DFT results

DFT (PBEsol) gives Re diffusion in bulk hcp Ru (remark: the same calculation in r2SCAN missed its lab check) a total activation energy for diffusion of 5.60 eV.

DFT (PBEsol) gives Ga diffusion along the Rh(111)/Al-terminated α-Al$_{2}$O$_{3}$(0001) coincidence interface (3:1 surface unit cells, twist angle 30°, in-plane strain in Al$_{2}$O$_{3}$ of -2.2% and -2.2%) (remark: the same calculation in r2SCAN missed its lab check; an idealized interface; the cell's two interfaces act on each other across the thin layer) a diffusion activation energy along [-101], including any defect formation of 2.09 eV, a diffusion activation energy along [1-21], including any defect formation of 2.09 eV, an activation energy in the easiest direction minus the bulk value of -1.62 eV and an effective boundary activation energy with segregation, Q$_{gb}$ + E$_{seg}$, minus the bulk activation energy (lowest-Q direction) of -1.91 eV.

RPBE gives Ti diffusion along the Σ5(210)[001] symmetric tilt GB in bcc W (remark: the same calculation in r2SCAN missed its lab check) a diffusion activation energy along [001], including any defect formation of 2.96 eV and a diffusion activation energy along [1-20], including any defect formation of 3.74 eV.

RPBE gives Cu diffusion along the coincidence interface of Ru(0001) with Ti-terminated TiN(111) (16:13 surface unit cells, twist angle 13.9°, in-plane strain in TiN of 0.3% and 0.3%) (remark: the same calculation in r2SCAN missed its lab check; an idealized interface) a diffusion activation energy along [2-1-10], including any defect formation of 3.64 eV, a diffusion activation energy along [01-10], including any defect formation of 3.64 eV, an activation energy in the easiest direction minus the bulk value of -0.80 eV and an effective boundary activation energy with segregation, Q$_{gb}$ + E$_{seg}$, minus the bulk activation energy (lowest-Q direction) of -1.38 eV.

DFT (r2SCAN) gives P diffusion along the coincidence interface of Cu(111) with bcc Ta(110) (14:10 interface supercell, azimuthal rotation 10.2°, misfit strain of 3.1% and -2.7% taken up by Ta) (remark: this method missed its lab check; an idealized interface) a diffusion activation energy along [-101], including any defect formation of 1.38 eV, a diffusion activation energy along [1-21], including any defect formation of 1.38 eV, an activation energy in the easiest direction minus the bulk value of -0.12 eV and an effective boundary activation energy with segregation, Q$_{gb}$ + E$_{seg}$, minus the bulk activation energy (lowest-Q direction) of -0.92 eV.

DFT (r2SCAN) gives GB diffusion of Mg in the Σ5 (210)[001] symmetric tilt GB of fcc Rh (remark: this method missed its lab check) a diffusion activation energy along [001], including any defect formation of 2.28 eV, a diffusion activation energy along [1-20], including any defect formation of 2.56 eV, an activation energy in the easiest direction minus the bulk value of -1.31 eV and an effective boundary activation energy with segregation, Q$_{gb}$ + E$_{seg}$, minus the bulk activation energy (lowest-Q direction) of -1.74 eV.

DFT (PBEsol) predicts that Co diffusion along the coincidence interface of Cu(111) with Ta-terminated trigonal Ta2N(0001) (13:9 surface unit cells, twist angle 13.9°, in-plane strain in Ta$_{2}$N of -1.2% and -1.2%) (remark: the same calculation in r2SCAN missed its lab check; an idealized interface) has a diffusion activation energy along [-101], including any defect formation of 1.74 eV, a diffusion activation energy along [1-21], including any defect formation of 1.74 eV, an activation energy in the easiest direction minus the bulk value of -0.62 eV and an effective boundary activation energy with segregation, Q$_{gb}$ + E$_{seg}$, minus the bulk activation energy (lowest-Q direction) of -1.05 eV.

DFT (PBEsol) gives B diffusion along the Σ3 (112)[1-10] symmetric tilt grain boundary in fcc Ir (remark: the same calculation in r2SCAN missed its lab check) a diffusion activation energy along [1-10], including any defect formation of 1.19 eV, a diffusion activation energy along [11-1], including any defect formation of 3.91 eV, an activation energy in the easiest direction minus the bulk value of -1.31 eV and an effective boundary activation energy with segregation, Q$_{gb}$ + E$_{seg}$, minus the bulk activation energy (lowest-Q direction) of -3.04 eV.